First-principles data

We ran PBEsol on Ag2PdO2 [Immm] (-2% biaxial strain in the (010) plane) and found that its energy difference ΔE with respect to the unstrained lattice is 5.471 meV/atom and its mean in-plane normal stress in the tension-positive convention is -3.259 GPa.
We ran MACE-MPA-0 (machine-learned potential) on Ca6Cd2N [Fm-3m] (-0.5% biaxial strain in the (111) plane) and found that its volume per atom is 28.7 A^3/atom.
We ran PBEsol on Y₂O [P3̄m1] and found that its bulk modulus B is 85 GPa.
When LiAgTlAlS₄ [I4̄] is calculated with HSE06, the volume per atom is 22.5 A^3/atom.
When Ta₆AlGa [P4̄m2] is calculated with PBEsol, the DOS near E_F (about ±0.4 eV) is 1.141 states/eV per atom.
We ran TM on Hf₂VRu [P4/mmm] (remark: not the ground state) and found that its volume per atom is 17.2 A^3/atom.
When Y₃PdLi₂ [P4/mmm] is calculated with PET-OMat-S (machine-learned potential), the Voigt–Reuss–Hill shear modulus is 16.49 GPa, the Young's modulus E in the Hill approximation is 43.65 GPa, the C11 is 60.85 GPa, the C12 is 38.65 GPa, the C13 is 33.12 GPa and the C33 is 46.42 GPa.
When MgZn₅Se₆ [P3m1] is calculated with PBEsol, the bulk modulus B is 62 GPa.
When C7H13ClN2O5 [P21/c] (+2.4% shear strain between [001] and [010]) is calculated with HSE06+D3(BJ), the theoretical E_g^dir is 6.359 eV and the shear component of the stress tensor is 0.061 GPa.
We ran AM05 on elemental antimony [P6₃/mmc] and found that its theoretical band gap is 0.00 eV. In the lab, Sb (amorphous) shows a band gap of 0.1 eV.
We ran MACE-MPA-0 (machine-learned potential) on Sc₁₀Sb₃P₅Te₂ [Amm2] and found that its bulk modulus B is 74 GPa.
We ran B3LYP on NiPtF6 [R-3] and found that its maximum local spin moment is 1.757 μ_B.
When PdGe [P63/mmc] is calculated with PET-OMAD-S (machine-learned potential), the E_f is -0.41 eV per atom.
When BaSrSi₄ [P6/mmm] (lattice fixed to that of BaCaSi₄) is calculated with WC, the DOS near E_F (about ±0.4 eV) is 0.488 states/eV per atom.
When InGaNSb [P3m1] is calculated with SCAN, the E_f is 0.08 eV per atom.
When CoNiIr [P3m1] is calculated with PBEsol, the volumetric mass density is 14.32 g/cm3, the average distance from each atom to its closest neighbor is 2.484 angstrom, the cell parameter a is 2.600 angstrom, the unit cell dimension c is 6.137 angstrom and the average nearest-neighbor distance at the 12-coordinate Ir site is 2.592 angstrom.
We ran PET-OMat-S (machine-learned potential) on Zr4TiMoN6 [Amm2] and found that its Voigt–Reuss–Hill shear modulus is 126.3 GPa, its Young's modulus E in the Hill approximation is 322.5 GPa, its ν_VRH is 0.277, its aggregate compressional wave velocity V_P is 7.512 km/s, its speed of sound (shear waves, polycrystal) is 4.175 km/s and its Debye temperature from elastic wave velocities is 616.6 K.
We ran HSE06 on TaCo [P2₁/m] and found that its E_f is 0.02 eV per atom.
When Ag12Sn3Au [Fmm2] is calculated with PBEsol, the volume per atom is 17.8 A^3/atom.
When Ag₂MoBr₆ [R3̄] is calculated with LDA, the net magnetic moment μ is 0.22 μ_B/atom.
We ran MEAM (force field) on Mn3Fe4Co [P2/m] (at 5 GPa) and found that its volume per atom is 11.5 A^3/atom.
We ran BEEF-vdW on LiSmCu₂P₂ [P3̄m1] (remark: doubtful: it includes the strain energy of another functional's geometry) and found that its E_f is -0.70 eV per atom.
When Y₈Pd [P6̄2m] ((0001)-plane biaxial strain: -1.6%) is calculated with r²SCAN, the cell parameter a is 9.060 angstrom, the unit cell dimension c is 3.789 angstrom, the volumetric mass density is 5.040 g/cm3, the average distance from each atom to its closest neighbor is 3.167 angstrom, the shortest center-to-vertex distance in the Y coordination polyhedron is 2.914 angstrom and the maximum first-shell Y–neighbour separation r_max is 3.789 angstrom.
When Au₆Sn₅ [C2/c] is calculated with PET-OMat-S (machine-learned potential), the Voigt–Reuss–Hill shear modulus is 12.31 GPa, the Young's modulus E in the Hill approximation is 34.92 GPa, the ν_VRH is 0.418, the aggregate compressional wave velocity V_P is 2.764 km/s, the speed of sound (shear waves, polycrystal) is 1.036 km/s and the Debye temperature from elastic wave velocities is 122.4 K.